Relaxed structures from a DFT study of interstitial F at the (11-21) twin boundary in WC-type TaN

They can include metastable forms and reference structures, such as a clean host or a free molecule. Learned potentials proposed many of the starting structures, and made any amorphous part.

A periodic cell (FN88Ta88), relaxed in r2SCAN with the first 20 atoms held:
177
Lattice="5.0862 6.4738 0 -5.0862 6.4738 0 0 0 29.3503" pbc="T T T"
N 0 4.417 0
N -2.543 7.654 0
N 2.543 7.654 0
N 0 10.891 0
Ta 1.462 3.144 0.832
Ta -1.081 6.381 0.832
Ta 4.005 6.381 0.832
Ta 1.462 9.618 0.832
N -0.186 1.803 1.523
N -2.729 5.04 1.523
N 2.358 5.04 1.523
N -0.186 8.277 1.523
N 0.186 1.803 27.828
N -2.358 5.04 27.828
N 2.729 5.04 27.828
N 0.186 8.277 27.828
Ta -1.462 3.144 28.518
Ta -4.005 6.381 28.518
Ta 1.081 6.381 28.518
Ta -1.462 9.618 28.518
Ta -1.031 3.798 2.072
Ta -3.574 7.034 2.071
Ta 1.513 7.035 2.072
Ta -1.03 10.272 2.072
N -0.184 5.753 2.741
N -2.727 8.99 2.741
N 2.359 8.99 2.742
N -0.184 12.227 2.742
Ta 1.522 4.475 3.402
Ta -1.02 7.712 3.404
Ta 4.065 7.712 3.404
Ta 1.523 10.949 3.404
N -0.177 3.18 4.059
N -2.72 6.416 4.061
N 2.366 6.417 4.06
N -0.177 9.654 4.061
Ta -1.021 5.132 4.706
Ta -3.564 8.367 4.702
Ta 1.523 8.37 4.708
Ta -1.019 11.606 4.706
N -0.172 0.605 5.361
N -2.716 3.842 5.364
N 2.371 3.841 5.356
N -0.171 7.08 5.362
Ta -1.022 2.56 6.013
Ta -3.562 5.796 6.013
Ta 1.524 5.798 6.007
Ta -1.016 9.033 6.012
N -0.177 4.51 6.665
N -2.717 7.746 6.667
N 2.372 7.747 6.671
N -0.166 10.985 6.668
Ta 1.524 3.211 7.293
Ta -1.022 6.465 7.319
Ta 4.074 6.463 7.316
Ta 1.528 9.695 7.322
N -0.174 1.94 7.972
N -2.719 5.171 7.977
N 2.388 5.167 7.953
N -0.167 8.405 7.985
Ta -1.026 3.895 8.633
Ta -3.565 7.126 8.629
Ta 1.529 7.128 8.634
Ta -0.994 10.355 8.621
N -0.211 5.854 9.215
N -2.699 9.068 9.275
N 2.369 9.081 9.29
N -0.165 12.322 9.289
Ta 1.62 4.494 9.804
Ta -1.009 1.333 9.94
Ta 1.495 11.027 9.943
Ta -1.015 7.79 9.961
N 2.469 6.572 10.548
N -0.211 3.242 10.578
N -2.747 6.523 10.607
N -0.175 9.75 10.61
Ta 1.52 2.006 11.269
Ta -1.217 5.227 11.287
Ta 4.065 5.236 11.268
F 0.712 5.314 11.291
Ta 1.516 8.445 11.27
N -0.179 0.733 11.931
N -2.768 3.948 11.94
N 2.435 3.92 11.963
N -0.238 7.276 12.001
Ta -1.033 2.688 12.611
Ta -3.604 5.931 12.617
Ta -1.037 9.161 12.633
Ta 1.603 6.014 12.862
N -2.738 7.925 13.173
N 2.369 7.948 13.179
N -0.186 11.171 13.162
N -0.266 4.656 13.323
Ta 1.465 3.333 13.864
Ta -1.095 6.573 13.883
Ta 4.052 6.603 13.886
Ta 1.448 9.831 13.877
N 0.003 2.069 14.697
N -2.57 5.316 14.707
N 2.555 5.338 14.73
N -0.003 8.556 14.718
Ta -1.452 3.378 15.509
Ta -4.001 6.584 15.552
Ta 1.056 6.585 15.597
Ta -1.472 9.815 15.551
N -2.365 7.927 16.236
N 2.721 7.93 16.224
N 0.178 11.161 16.226
N 0.178 4.7 16.262
Ta 1.027 2.697 16.785
Ta -1.519 5.93 16.804
Ta 3.566 5.934 16.777
Ta 1.031 9.172 16.784
N -2.359 3.971 17.445
N 0.181 0.738 17.453
N 2.723 3.974 17.456
N 0.169 7.218 17.477
Ta -1.525 2.016 18.107
Ta -4.069 5.248 18.118
Ta 1.018 5.247 18.136
Ta -1.527 8.488 18.125
N 0.174 3.303 18.774
N -2.371 6.541 18.776
N 2.719 6.544 18.772
N 0.176 9.78 18.772
Ta 1.017 1.35 19.422
Ta -1.525 4.585 19.425
Ta 3.563 4.588 19.422
Ta 1.02 7.827 19.425
N 0.171 5.875 20.08
N -2.371 9.111 20.076
N 2.716 9.111 20.072
N 0.172 12.348 20.073
Ta 1.02 3.917 20.731
Ta -1.524 7.155 20.73
Ta 3.563 7.156 20.726
Ta 1.02 10.393 20.728
N 0.173 1.963 21.379
N -2.371 5.2 21.38
N 2.716 5.201 21.38
N 0.172 8.439 21.381
Ta -1.523 3.249 22.033
Ta -4.066 6.486 22.033
Ta 1.021 6.487 22.034
Ta -1.522 9.724 22.034
N 0.173 4.535 22.687
N -2.37 7.772 22.686
N 2.717 7.772 22.685
N 0.173 11.009 22.685
Ta 1.021 2.581 23.338
Ta -1.522 5.817 23.339
Ta 3.565 5.818 23.338
Ta 1.021 9.055 23.338
N 0.174 0.624 23.99
N -2.369 3.861 23.99
N 2.717 3.861 23.99
N 0.174 7.098 23.991
Ta 1.022 5.148 24.644
Ta -1.521 8.385 24.644
Ta 3.565 8.385 24.644
Ta 1.022 11.622 24.644
N 0.179 3.193 25.292
N -2.365 6.43 25.292
N 2.722 6.43 25.292
N 0.179 9.667 25.292
Ta -1.522 4.486 25.946
Ta -4.065 7.723 25.946
Ta 1.022 7.723 25.946
Ta -1.522 10.96 25.946
N 0.184 5.761 26.61
N -2.358 8.998 26.61
N 2.728 8.998 26.61
N 0.185 12.235 26.61
Ta 1.03 3.803 27.278
Ta -1.513 7.04 27.278
Ta 3.573 7.04 27.278
Ta 1.03 10.277 27.278

A slab (FN88Ta88, net moment 1.1 μB), relaxed in r2SCAN with the first 20 atoms held:
177
Lattice="5.0862 6.4738 0 -5.0862 6.4738 0 0 0 41.15" pbc="T T F"
N 0.192 1.809 18.744
N -2.351 5.046 18.744
N 2.735 5.046 18.744
N 0.192 8.283 18.744
Ta -1.455 3.15 19.436
Ta -3.998 6.387 19.436
Ta 1.088 6.387 19.436
Ta -1.455 9.624 19.436
N 0.006 4.425 20.268
N -2.537 7.662 20.268
N 2.549 7.662 20.268
N 0.006 10.899 20.268
Ta 1.469 3.154 21.1
Ta -1.074 6.39 21.1
Ta 4.012 6.39 21.1
Ta 1.469 9.627 21.1
N -0.179 1.813 21.79
N -2.722 5.05 21.79
N 2.364 5.05 21.79
N -0.179 8.287 21.79
F 1.217 6.295 4.515
Ta 1.085 6.52 6.387
Ta -1.438 3.264 6.5
Ta -3.974 6.485 6.512
Ta -1.429 9.719 6.512
N 0.128 4.705 7.082
N -2.408 7.921 7.093
N 2.668 7.924 7.079
N 0.117 11.172 7.074
Ta 1.025 2.693 7.672
Ta -1.515 5.933 7.681
Ta 3.56 5.933 7.668
Ta 1.025 9.164 7.669
N 0.213 0.734 8.323
N -2.331 3.971 8.322
N 2.754 3.972 8.316
N 0.196 7.221 8.343
Ta -1.528 2.005 9.003
Ta -4.066 5.24 9.012
Ta 1.022 5.249 8.993
Ta -1.518 8.477 9.014
N 0.19 3.284 9.661
N -2.354 6.521 9.671
N 2.73 6.524 9.659
N 0.191 9.764 9.667
Ta 1.028 1.336 10.316
Ta -1.513 4.571 10.317
Ta 3.571 4.575 10.313
Ta 1.027 7.811 10.316
N 0.182 5.863 10.966
N -2.361 9.1 10.967
N 2.727 9.099 10.966
N 0.183 12.336 10.967
Ta 1.027 3.909 11.617
Ta -1.515 7.143 11.624
Ta 3.57 7.144 11.62
Ta 1.029 10.381 11.622
N 0.179 1.955 12.276
N -2.363 5.191 12.278
N 2.723 5.192 12.275
N 0.18 8.429 12.277
Ta -1.513 3.241 12.931
Ta -4.058 6.479 12.931
Ta 1.029 6.479 12.93
Ta -1.514 9.716 12.931
N 0.182 4.528 13.584
N -2.362 7.765 13.586
N 2.725 7.764 13.584
N 0.182 11.002 13.585
Ta 1.029 2.576 14.239
Ta -1.514 5.812 14.241
Ta 3.572 5.813 14.24
Ta 1.029 9.049 14.24
N 0.182 0.621 14.893
N -2.361 3.857 14.894
N 2.725 3.857 14.893
N 0.182 7.094 14.893
Ta 1.029 5.146 15.549
Ta -1.514 8.383 15.549
Ta 3.572 8.383 15.549
Ta 1.029 11.62 15.549
N 0.186 3.192 16.198
N -2.357 6.429 16.198
N 2.729 6.429 16.198
N 0.186 9.666 16.198
Ta -1.515 4.486 16.856
Ta -4.058 7.723 16.855
Ta 1.028 7.723 16.856
Ta -1.515 10.96 16.855
N 0.192 5.763 17.52
N -2.351 9 17.52
N 2.735 9 17.52
N 0.192 12.237 17.52
Ta 1.038 3.806 18.189
Ta -1.505 7.043 18.189
Ta 3.581 7.043 18.189
Ta 1.038 10.28 18.189
Ta -1.025 3.81 22.346
Ta -3.568 7.047 22.346
Ta 1.518 7.047 22.346
Ta -1.025 10.284 22.346
N -0.179 5.767 23.015
N -2.722 9.004 23.015
N 2.364 9.004 23.015
N -0.179 12.24 23.015
Ta 1.528 4.49 23.68
Ta -1.015 7.727 23.68
Ta 4.071 7.727 23.68
Ta 1.528 10.964 23.68
N -0.173 3.196 24.337
N -2.716 6.433 24.337
N 2.37 6.433 24.337
N -0.173 9.67 24.337
Ta -1.016 5.15 24.987
Ta -3.559 8.387 24.987
Ta 1.527 8.387 24.987
Ta -1.016 11.624 24.987
N -0.169 0.624 25.641
N -2.712 3.861 25.641
N 2.374 3.861 25.641
N -0.169 7.098 25.641
Ta -1.017 2.579 26.296
Ta -3.56 5.816 26.296
Ta 1.526 5.816 26.296
Ta -1.017 9.053 26.296
N -0.169 4.532 26.95
N -2.712 7.769 26.949
N 2.374 7.769 26.949
N -0.169 11.006 26.949
Ta 1.526 3.245 27.605
Ta -1.017 6.482 27.605
Ta 4.069 6.482 27.605
Ta 1.526 9.719 27.605
N -0.168 1.958 28.259
N -2.711 5.195 28.259
N 2.375 5.195 28.259
N -0.168 8.432 28.259
Ta -1.015 3.91 28.914
Ta -3.558 7.147 28.914
Ta 1.529 7.147 28.914
Ta -1.015 10.384 28.914
N -0.167 5.863 29.566
N -2.71 9.1 29.566
N 2.376 9.1 29.566
N -0.167 12.337 29.566
Ta -1.02 1.338 30.22
Ta -3.563 4.575 30.22
Ta 1.523 4.575 30.22
Ta -1.02 7.812 30.22
N -0.174 3.297 30.871
N -2.717 6.534 30.871
N 2.369 6.534 30.871
N -0.174 9.771 30.871
Ta 1.529 2.013 31.535
Ta -1.014 5.25 31.535
Ta 4.072 5.25 31.535
Ta 1.529 8.486 31.535
N -0.181 0.725 32.187
N -2.724 3.962 32.187
N 2.362 3.962 32.187
N -0.181 7.199 32.187
Ta -1.004 2.657 32.863
Ta -3.547 5.894 32.864
Ta 1.539 5.894 32.863
Ta -1.004 9.131 32.863
N -0.122 4.687 33.429
N -2.665 7.924 33.43
N 2.421 7.924 33.43
N -0.122 11.161 33.43
Ta 1.362 3.209 34.163
Ta -1.181 6.446 34.163
Ta 3.905 6.446 34.163
Ta 1.361 9.683 34.163
N -0.159 2.066 34.648
N -2.702 5.303 34.648
N 2.384 5.303 34.648
N -0.159 8.54 34.648

A slab (FN88Ta88), relaxed in r2SCAN with the first 20 atoms held:
177
Lattice="5.0862 6.4738 0 -5.0862 6.4738 0 0 0 41.15" pbc="T T F"
N 0.192 1.809 18.744
N -2.351 5.046 18.744
N 2.735 5.046 18.744
N 0.192 8.283 18.744
Ta -1.455 3.15 19.436
Ta -3.998 6.387 19.436
Ta 1.088 6.387 19.436
Ta -1.455 9.624 19.436
N 0.006 4.425 20.268
N -2.537 7.662 20.268
N 2.549 7.662 20.268
N 0.006 10.899 20.268
Ta 1.469 3.154 21.1
Ta -1.074 6.39 21.1
Ta 4.012 6.39 21.1
Ta 1.469 9.627 21.1
N -0.179 1.813 21.79
N -2.722 5.05 21.79
N 2.364 5.05 21.79
N -0.179 8.287 21.79
F 0.12 2.098 5.768
Ta -1.535 3.325 6.511
Ta -3.991 6.393 6.506
Ta 1.098 6.494 6.503
Ta -1.443 9.728 6.501
N -2.431 7.932 7.045
N 0.145 4.67 7.089
N 2.693 7.91 7.093
N 0.135 11.131 7.133
Ta 1.034 2.722 7.686
Ta -1.523 5.922 7.656
Ta 3.563 5.918 7.676
Ta 1.032 9.161 7.665
N 0.205 0.73 8.291
N 2.732 3.946 8.336
N -2.344 3.964 8.343
N 0.211 7.201 8.312
Ta -1.527 1.996 9.001
Ta -4.075 5.231 9.018
Ta 1.015 5.24 9.011
Ta -1.528 8.475 8.999
N 0.194 3.287 9.659
N -2.359 6.53 9.665
N 2.731 6.528 9.668
N 0.181 9.757 9.675
Ta 1.029 1.337 10.309
Ta -1.516 4.573 10.316
Ta 3.57 4.569 10.324
Ta 1.027 7.809 10.317
N 0.18 5.864 10.966
N -2.362 9.097 10.967
N 2.728 9.099 10.965
N 0.181 12.339 10.966
Ta 1.028 3.907 11.623
Ta -1.516 7.145 11.619
Ta 3.571 7.144 11.621
Ta 1.027 10.378 11.624
N 0.181 1.955 12.273
N -2.364 5.192 12.275
N 2.721 5.191 12.278
N 0.178 8.427 12.278
Ta -1.514 3.241 12.93
Ta -4.058 6.479 12.93
Ta 1.028 6.479 12.931
Ta -1.515 9.714 12.932
N 0.181 4.528 13.585
N -2.362 7.765 13.584
N 2.725 7.765 13.585
N 0.182 11.002 13.585
Ta 1.029 2.575 14.24
Ta -1.515 5.812 14.239
Ta 3.572 5.813 14.24
Ta 1.029 9.049 14.241
N 0.182 0.621 14.892
N -2.361 3.858 14.893
N 2.725 3.857 14.893
N 0.182 7.094 14.893
Ta 1.029 5.146 15.549
Ta -1.514 8.383 15.549
Ta 3.572 8.383 15.549
Ta 1.029 11.62 15.549
N 0.185 3.192 16.198
N -2.358 6.429 16.198
N 2.729 6.429 16.198
N 0.186 9.666 16.198
Ta -1.515 4.486 16.856
Ta -4.058 7.723 16.856
Ta 1.028 7.723 16.856
Ta -1.515 10.96 16.856
N 0.192 5.763 17.52
N -2.352 9 17.52
N 2.735 9 17.52
N 0.192 12.237 17.52
Ta 1.038 3.806 18.189
Ta -1.505 7.043 18.189
Ta 3.581 7.043 18.189
Ta 1.038 10.28 18.189
Ta -1.025 3.81 22.346
Ta -3.568 7.047 22.346
Ta 1.518 7.047 22.346
Ta -1.025 10.284 22.346
N -0.179 5.767 23.015
N -2.722 9.004 23.015
N 2.364 9.004 23.015
N -0.179 12.24 23.015
Ta 1.528 4.49 23.68
Ta -1.015 7.727 23.68
Ta 4.071 7.727 23.68
Ta 1.528 10.964 23.68
N -0.173 3.196 24.337
N -2.716 6.433 24.337
N 2.37 6.433 24.337
N -0.173 9.67 24.337
Ta -1.016 5.15 24.987
Ta -3.559 8.387 24.987
Ta 1.527 8.387 24.987
Ta -1.016 11.624 24.987
N -0.169 0.624 25.641
N -2.712 3.861 25.641
N 2.374 3.861 25.641
N -0.169 7.098 25.641
Ta -1.017 2.579 26.296
Ta -3.56 5.816 26.296
Ta 1.526 5.816 26.296
Ta -1.017 9.053 26.296
N -0.169 4.532 26.949
N -2.712 7.769 26.949
N 2.374 7.769 26.949
N -0.169 11.006 26.949
Ta 1.526 3.245 27.605
Ta -1.017 6.482 27.605
Ta 4.069 6.482 27.605
Ta 1.526 9.719 27.605
N -0.168 1.959 28.259
N -2.711 5.196 28.259
N 2.375 5.195 28.259
N -0.168 8.432 28.259
Ta -1.015 3.91 28.914
Ta -3.558 7.147 28.914
Ta 1.528 7.147 28.914
Ta -1.015 10.384 28.914
N -0.167 5.863 29.566
N -2.71 9.1 29.566
N 2.376 9.1 29.566
N -0.167 12.337 29.566
Ta -1.02 1.338 30.22
Ta -3.563 4.575 30.22
Ta 1.523 4.575 30.22
Ta -1.02 7.812 30.22
N -0.174 3.297 30.871
N -2.717 6.534 30.871
N 2.369 6.534 30.871
N -0.174 9.771 30.871
Ta 1.529 2.013 31.535
Ta -1.014 5.25 31.535
Ta 4.072 5.25 31.535
Ta 1.529 8.486 31.535
N -0.181 0.725 32.187
N -2.724 3.962 32.187
N 2.362 3.962 32.187
N -0.181 7.199 32.187
Ta -1.004 2.657 32.864
Ta -3.548 5.894 32.864
Ta 1.539 5.894 32.864
Ta -1.004 9.131 32.864
N -0.122 4.687 33.429
N -2.665 7.924 33.429
N 2.421 7.924 33.429
N -0.122 11.161 33.429
Ta 1.362 3.209 34.162
Ta -1.181 6.446 34.163
Ta 3.905 6.446 34.162
Ta 1.362 9.683 34.162
N -0.159 2.066 34.648
N -2.702 5.303 34.648
N 2.384 5.303 34.648
N -0.159 8.54 34.648
